rev-vdW-DF2 run on NiSi(010) slab with one W atom substituted at the Ni site 3.3 Å below its Ni/Si-terminated surface, axes b < a < c (remark: this method missed its lab check on pure metals) finished: W-for-Ni substitutional energy E_subst (reference states: pure solid W, pure ferromagnetic solid Ni) = 2.05 eV, segregation energy E_seg with respect to the same type of site at a depth of 5.0 Å (negative if this site is favoured) = -0.14 eV
r²SCAN run on amorphous InGaZnO_x (In/Ga/Zn molar ratio 2/1/2), H atom (of a hydroxyl; nearest O at 1.020 and 1.52 Å; its O has Ga at 1.88 Å (which has 4 O), Zn at 2.03 Å (4 O), Zn at 2.14 Å (6 O)) at interstitial H (charge +1; as a hydroxyl; nearest metals Ga at 2.3 Å, Ga at 2.3 Å, Zn at 2.7 Å, In at 2.8 Å and Zn at 3.0 Å) (remark: such values missed their lab check, which had only other elements; a learned potential made the glass) finished: ²H quadrupole coupling constant C_Q = 0.149 MHz, asymmetry parameter η of the electric field gradient tensor = 0.04
LAK on r²SCAN geometries run on amorphous InGaZnO_x (In/Ga/Zn molar ratio 2/1/1), O atom (bonded to 2 In and 1 Ga; 3.14 Å from the defect) at interstitial H (charge -1; as a hydroxyl; nearest metals Ga at 2.4 Å, In at 2.5 Å, In at 2.6 Å, Zn at 2.7 Å and In at 3.0 Å) (remark: such values missed their lab check; a learned potential made the glass; it may ionize in a larger cell; metals trap two of the electrons, and in HSE06 such forms are almost never as stable as charge +1) finished: ¹⁷O NMR quadrupolar coupling parameter C_Q = 4.79 MHz
r²SCAN+rVV10 run on SiMeCl3 adsorbed on α-cristobalite SiO2(101) with 4.9 single silanols per nm², coverage 0.61 per nm², intact finished: E_def,surf = 0.07 eV, adsorbate contribution to the deformation energy = 0.01 eV, interaction energy between the distorted adsorbate and distorted surface = -0.56 eV, nonlocal dispersion contribution to the adsorption energy = -0.27 eV
ωB97M-V//r²SCAN+rVV10 run on SiH(NMe2)3 adsorbed on hydroxylated α-Al2O3(0001), with 15.3 bridging OH per nm², coverage 0.73 per nm², intact (remark: not checked against measurements) finished: E_slab+ads − E_slab − E_ads,free = -0.90 eV
LAK on r²SCAN geometries run on amorphous InZnO_x (In/Zn = 1/1), metal with a share of the trapped electrons at interstitial H (charge -1; with two electrons trapped on metals) (remark: such values missed their lab check, which had only other elements; a learned potential made the glass; most sites may ionize in a larger cell; some sites aren't minima in HSE06; most sites include a lasting rearrangement of the glass; most sites are probably less stable than at charge +1) finished: ¹¹⁵In C_Q magnitude (mean of the 5 sites with 5 O neighbors) = 216 MHz
PBE0-D3(BJ)//ωB97X-D3(BJ) run on the gas-phase dissociation AlCl2(OMe) → AlCl(OMe) + Cl (remark: not checked against measurements) finished: bond dissociation energy (BDE) at 0 K = 4.89 eV
r²SCAN-D4//ωB97X-D3(BJ) run on gas-phase ion-pair formation e⁻ + GeCl(NMe2)2 → GeCl(NMe2)⁺ + NMe2⁻ + e⁻ (remark: not checked against measurements) finished: thermodynamic threshold (T = 0 K) = 8.71 eV
RPBE on r²SCAN+rVV10 geometries run on tetragonal P4mm PbTiO3(001) ferroelectric capacitor with Pt(001) electrodes under short-circuit boundary conditions, 16 cation planes thick, ending in TiO2 below and PbO above, fcc Pt strained to fit the film, abrupt single-domain model (remark: not checked against measurements; a band edge is near the Fermi level in r2SCAN+rVV10, so carriers may spill into the film) finished: ferroelectric modulation of the two-interface mean electron barrier (P↑ minus P↓) = 0.31 eV
a collision-limit estimate on CCSD(T)//PBE0-D3(BJ) run on gas-phase reaction LaCl3(AsH3) → LaCl3 + AsH3 (remark: not checked against measurements) finished: maximum possible log10 k∞ at 200 °C, k∞ in s⁻¹ = 10.7, maximum possible log10 k∞ at 300 °C, k∞ in s⁻¹ = 11.8, maximum possible log10 k∞ at 400 °C, k∞ in s⁻¹ = 12.6
HSE06 run on Ca and Ti co-doped wurtzite GaN (25% and 25% of cation sites, respectively), stress-free, one quasi-random Ga24Ca12Ti12N48 cell (remark: not checked against measurements) finished: κ_⊥ (static, perpendicular to c, fixed strain) = 11.73, static dielectric constant parallel to c at constant strain, ε_∥^S = 13.85
LDA run on bilayer of α-In2Se3-type Ga2Se3 (fourfold side up) on α-In2Se3-type Ga2Se3 (fourfold side down) sliding from AbBcA BaCcB to AbBcA CbAaC stacking, sites lettered from the bottom, anions in capitals (remark: not checked against measurements) finished: lattice constant a (taken from the isolated layer and kept fixed) = 3.736 Å, change in the potential step ΔV = V(vacuum above) − V(vacuum below) = -132.3 mV, switchable 2D polarization (half the absolute change in out-of-plane dipole moment per unit area) = 0.586 pC/m, maximum shear stress along the interlayer sliding path = 365 MPa, monolayer 2D elastic constant C11 = 96.1 N/m, monolayer 2D elastic constant C12 = 38.0 N/m
DLPNO-CCSD(T)/CBS//B3LYP-D4 plus ωB97M-V/SMD solvation run on HF2⁻ attack on GeF3-H in water leading to Ge–H cleavage, 3 further explicit waters, etchant at 1 mol/L, associative path (remark: this method missed its lab check; no saddle was found, so a constrained structure stands in for it; in ωB97M-V/SMD it lies below a neighboring minimum, so is no barrier from that side) finished: G(TS1) − G(separated reactants) for Ge–F formation at 25 °C = 34.6 kJ mol⁻¹
HSE06 on r²SCAN geometries run on reduced-density amorphous InGaZnO4 (ρ = 4.75 g cm⁻³), Ga atom (bonded to 4 O at 1.81 to 1.91 Å) (the 3rd highest in coupling of 3 such), defect-free, quenched sample 6 (remark: such values missed their lab check; a learned potential made the glass) finished: ⁷¹Ga quadrupolar coupling constant C_Q = -16.2 MHz
HSE06 ΔSCF on r²SCAN+rVV10 geometries run on (0001) face of beta-Si3N4 bearing 6.0 NH2 and 6.0 NH species per square nanometre, O atom (in O2; bonded to O) of reacted O3 (split into O2 (on Si) and H2NO (with NH2 from the slab, with no bond to the surface)), coverage 0.67 per nm² (remark: not checked against measurements; other products may be lower; less sure, as electrons probably drifted into a level that the hole pulls down) finished: core-level O 1s binding-energy shift (relative to O bonded to 2 O in gaseous O3) = -11.73 eV
DD-RSH-CAM run on orthorhombic ZrO2 (Pca21, #29), Ru replacing Zr (Ru_Zr) finished: spectral width of the emission at room temperature (e⁻ capture, initial q = 0) = 0.70 eV